Crystal & Symmetry & System & Theory & Remark & Result \\
\hline
pristine (111) facet of Pd & - & ordered monolayer of the carboxylic acid C7H6O2 (R-COOH → RCOO* + ½ H2, R = phenyl), grafting density 4.36 molecules/nm², 2 per simulation cell & BEEF-vdW on rev-vdW-DF2 geometries & not checked against measurements; r2SCAN+rVV10's magnetism here may be an artefact & per-molecule reaction energy ΔE$_r$ (from the uncoated surface and gaseous reactant, ΔE$_r$ < 0 favorable) -0.19 eV; WF of the uncoated surface 5.48 eV \\
non-crystalline In–Ga–Zn oxide with [In]:[Ga]:[Zn] = 3:1:1 & - & O atom (bonded to 3 In and 1 Zn at 1.92 to 2.28 Å), pristine, quenched model 6 & r2SCAN with semicore states & such values missed their lab check; a learned potential made the glass & NQCC C_Q for ¹⁷O -1.05 MHz \\
clean Ge(001)-2×1 & - & reaction Pb (adatom) + Ge (top layer) → Pb (top layer) + Ge (adatom) (an adatom's exchange into the top layer), 2.56 nm² cell & rev-vdW-DF2//r2SCAN+rVV10 & not checked against measurements & activation energy 1.11 eV; reverse barrier 0.90 eV \\
transition state of the gas-phase ligand exchange Rh(acac)(cod) + BCl3 → Rh(cod)Cl + BCl2OC(CH3)(CHC(CH3)(O)) & - & singlet path, step 1 of 2; acac: acetylacetonate, cod: 1,5-cyclooctadiene & ωB97X-D3(BJ) & - & Rh–O distance (bond broken in the reaction) 2.08 Å; Mayer bond order (MBO) of the Rh–O bond cleaved during the reaction 0.59; B–Cl distance (bond broken in the reaction) 1.76 Å; Mayer bond order (MBO) of the B–Cl bond cleaved during the reaction 1.23; Rh-Cl internuclear distance for the bond formed in going from reactants to products 3.18 Å; MBO of the Rh–Cl bond that forms in the reaction 0.08 \\
alpha-quartz SiO$_2$ & P3$_2$21 & defect pair of Hf incorporated on the Si sublattice and C incorporated on the Si sublattice (Hf$_{\mathrm{Si}}$–C$_{\mathrm{Si}}$), charge +1, spin 1/2, about C1 symmetry, nucleus: Si with 4 O at 1.60 to 1.62 Å, 3.38 Å from the atom with the most spin & HSE06 hybrid DFT & the isotropic part lacks core polarization & smallest-magnitude principal value of the ²⁹Si hyperfine tensor 0.28 MHz; ²⁹Si principal hyperfine coupling constant (intermediate in magnitude) 1.78 MHz; ²⁹Si A-tensor eigenvalue of greatest magnitude 1.92 MHz \\
In1 P1 & - & defect pair of H at an interstitial site and Mg incorporated on the In sublattice (H$_{\mathrm{i}}$–Mg$_{\mathrm{In}}$), charge 0, C3v symmetry, local vibrational mode: the 2nd highest of 8, shared by the defect's H and Mg, 2-fold degenerate & HSE06 at r2SCAN's lattice & the cell may be too small & harmonic mode frequency ω (64-site supercell, Brillouin zone sampled at one point) 431 cm^-1 \\
Ta(CH$_3$)$_2$(NH$_2$)Cl$_2$(ads) → Ta(CH$_3$)$_2$(NH)Cl$_2$(ads) + H(ads) on ε-TaN(10$\bar{1}$1) (N termination) & - & - & harmonic transition-state theory on r2SCAN+rVV10//rev-vdW-DF2 & the same calculation in rev-vdW-DF2 missed its lab check on barriers; a bond is so stretched that an adsorbate may be little more than its pieces; the barrier may be far too high, as the path may not begin at the reactant's lowest pose & log10 k$_f$(200 °C) in s⁻¹ 0.4; log10 k$_f$(300 °C) in s⁻¹ 2.9; log10 k$_f$(400 °C) in s⁻¹ 4.7 \\
H-covered Ge(100)-(2×1) at 1 ML (one H per dimer atom) & - & reaction Ge-H* + SiH(NMe2)3 → Ge-NMe2* + SiH2(NMe2)2 (ligand's swap with surface hydrogen), surface cell area 1.28 nm² & ωB97M-V//r2SCAN+rVV10 & not checked against measurements; a lower path may exist & activation energy from the adsorbed state 1.40 eV; apparent barrier referenced to separated reactants 0.72 eV; E$_a$,rev (from adsorbed products) 0.67 eV; overall barrier height, largest energy difference between any state and a later, higher one, counting desorption 1.40 eV \\
gaseous MgH(OEt) & - & name: ethoxohydridomagnesium & binary-encounter-Bethe (BEB) theory on Hartree-Fock orbitals with an ωB97M-V threshold & this method missed its lab check & maximum total EI cross section 10.2 Å² \\
a-TiSi$_2$O$_6$ & - & reaction Si-O + H2O → Si-OH + H-O of one molecule with one Si-O bond, avg. over 3 typical bond sites & r2SCAN on r2SCAN+rVV10 geometries & barely checked against measurements; a learned potential made the glass; probably about 0.2 eV too low, to judge by coupled cluster on molecules; the search is unsure in glasses with a metal; at some sites the attacked bond doesn't fully break; at some sites a higher saddle may lie on the way & saddle-point energy (isolated molecule + pristine glass taken as zero) 1.28 eV \\
the aqueous cleavage of the Si-H bond of Si(CH3)3-H (a cluster model of hydrogen-rich SiC or SiCO) by F⁻ & - & 3 further explicit waters, etchant at 1 mol/L, associative path & B3LYP-D4/C-PCM & this method missed its lab check & Gibbs free energy increase at 25 °C between the two points that define the ωB97M-V barrier 129.2 kJ/mol \\
amorphous organosilicate dielectric (SiCOH) averaging 0.33 methyl groups per silicon atom (simulated as Si$_{30}$C$_{10}$O$_{55}$H$_{30}$) & - & reaction Si-CH3 + CH3OH → Si-OCH3 + CH4 of one molecule with one Si-CH3 bond, typical bond of 1.83 Å, Si under attack with bonds to O at 1.61, 1.62, 1.64 Å and to C at 1.83 Å, leaving C bonded to 3 H and 1 Si, making 110°, 111° and 112° with the bond & r2SCAN+rVV10 & this method missed its lab check on reaction energies; the glass is a bond-switching model & free energy change of the reaction at 25 °C with the by-product evolved as gas and every gaseous species at 1 bar -1.18 eV; free energy change of the reaction at 400 °C with the by-product evolved as gas and every gaseous species at 1 bar -1.06 eV; free energy change of the reaction at 900 °C with the by-product evolved as gas and every gaseous species at 1 bar -0.89 eV \\
near-interfacial C_i defect in the SiO$_2$-on-4H-SiC(1$\bar{1}$00) structure & - & 1.2 Å from interface 2 on the a-SiO$_2$ side, q = +2: 1 C + 3 Si neighbours, q = -2: 4 Si neighbours & HISS & one site in one model; includes a wider rearrangement of the stack; its rebonding leaves an atom further out short of a bond; the defect moves or rebonds away from this site; not converged with the cell's size; its depth differs with its charge; the same calculation in HSE06 missed its lab check & effective correlation energy U (negative for negative-U behavior), charge state +1 1.57 eV \\
hydroxylated m-HfO$_2$(001) with 7.6 bridging OH/nm² & - & band of the antisymmetric Hf-O stretch of O bonded to three Hf (the 3rd highest in wavenumber of 3 such; one mode per cell) at the reacting site after the step O-H* + O-HfCl3* → (O)2HfCl2* + HCl (earlier: HfCl4 binds at O-H and loses Cl as HCl; one surface proton had also moved), 1.1 nm² supercell & GGA-PBEsol & such values missed their lab check in r2SCAN+rVV10; the product may have lower forms; less sure, as it couples to atoms that were held & harmonic wavenumber 586 cm^-1 \\
alpha-Al$_2$O$_3$ & R$\bar{3}$c & Cu incorporated on the Al sublattice (Cu$_{\mathrm{Al}}$), spin-polarized, total moment 1 μB at charge state +1 and 2 μB at charge state 0 & r2SCAN meta-GGA & from an extrapolated curve; such barriers missed their lab check, and real ones can be far lower & classical hole capture barrier at charge 0 from the configuration coordinate diagram 0.10 eV; Marcus barrier height for hole trapping at the defect with charge 0 0.11 eV \\
BN & F-43m & C on B's site next to C on N's site, charge +1, spin 1/2, about Cs symmetry, nucleus: B with 3 N at 1.55 to 1.59 Å and 1 C at 1.60 Å, 1.6 Å from the atom with the most spin, mean of 2 alike & r2SCAN on HSE06 geometries & - & nuclear quadrupole coupling constant of ¹¹B -1.06 MHz; Voronoi spin population of the atom 0.008 electrons \\
C1 Zr1 & Fm$\bar{3}$m & Au diffusion by exchange with a vacancy, occupying the Zr lattice site, associated with a missing Zr atom & r2SCAN meta-GGA & this method missed its lab check; an upper bound; a lower path may be missing & diffusion activation energy at constant vacancy concentration 2.23 eV \\
non-crystalline In–Ga–Zn oxide with [In]:[Ga]:[Zn] = 1:4:1 & - & O atom (bonded to 1 In, 1 Ga and 1 Zn at 1.82 to 2.19 Å), pristine, quenched model 6 & LAK on r2SCAN geometries & such values missed their lab check; a learned potential made the glass & NQCC C_Q for ¹⁷O 4.02 MHz \\
Si0.5Ge0.5(100)-(2×1), with one F on each dimer atom & - & etch step (*Ge)GeF3 + HF(g) → *GeH + GeF4(g) (HF breaking the last Ge-Ge back bond; once the site has reacted with 2 F2), 1.22 nm² cell & HSE06-D3(BJ)//r2SCAN+rVV10 & not checked against measurements; one random arrangement of the alloy & adsorption energy before reaction (negative if bound) -0.36 eV; ΔE$_r$ from isolated reactants to desorbed products 0.40 eV; energy change from the separated reactants to the products as adsorbed, desorption not included -0.03 eV; desorption energy of the product molecule 0.43 eV \\
a-Sc$_2$O$_3$ & - & one Ne atom, at one cell's bottleneck, in a ring of 4 Sc and 4 O atoms, centred 1.54 Å from the nearest atom of the undisturbed glass, closest contact Ne to Sc 2.23 Å & r2SCAN on r2SCAN+rVV10 geometries & not checked against measurements; a learned potential made the glass; bonds of the glass change & activation energy for permeation, from the gas phase to the top of the easiest path through the glass 2.54 eV; energy barrier for diffusion along the easiest path through the glass (highest point minus lowest-energy site) 2.05 eV \\
anatase (TiO$_2$) & - & Ni incorporated on the Ti sublattice (Ni$_{\mathrm{Ti}}$), charge -1, spin 1/2, about D2d symmetry, nucleus: Ti with 6 O at 1.93 to 2.03 Å, 2.99 Å from the atom with the most spin, mean of 4 alike & PBEsol on HSE06 geometries & hardly checked against measurements for such a metal & ⁴⁷Ti isotropic hyperfine coupling constant 0.46 MHz; A$_{dip}$(⁴⁷Ti) (A∥ = A$_{iso}$ + 2A_dip) -0.20 MHz \\
Si-site vacancy close to the interface of a ZrO$_2$/SiO$_2$ bilayer on Si(001) & - & 1.7 Å into the silicon beneath its SiO$_2$-covered top (001) surface (interface 1), position bonded to 4 Si & HISS & one site in one model; a nearby site is lower; a lower state of another sort isn't counted; the defect moves or rebonds away from this site; includes a wider rearrangement of the stack; the same calculation in HSE06 missed its lab check & effective correlation energy U (negative for negative-U behavior), charge state +1 0.68 eV; effective correlation energy U (negative for negative-U behavior), charge state 0 0.14 eV \\
GaAlAs$_2$ (space group P-4m2) in which Si replaces 6.25% of the Ga atoms (6.8×10²⁰ cm⁻³) & - & chemically ordered alloy, periodic neutral impurities, r2SCAN lattice of the undoped host, spin-orbit coupling neglected & HSE06 on r2SCAN geometries & not checked against measurements & VBM energy of the doped crystal relative to the pristine VBM, after alignment at the host cores -0.051 eV; unfolded weight at the valence band edge E$_v$ 99 %; projection of the VBM state onto Si 0.4 %; energy shift of the bottom of the conduction band on doping, with the cores of the host atoms lined up -0.139 eV; unfolded weight at the conduction band edge E$_c$ 93 %; CBM weight on Si 4.9 % \\
gas-phase dissociation Ti(SiMe3)(OMe)3⁺ (rearranged) → Ti(SiMe3)(OMe)2 + OCH3⁺ (rearranged) & - & - & ωB97M-V//ωB97X-D3(BJ) & not checked against measurements & energy change on dissociation at 0 K 6.28 eV \\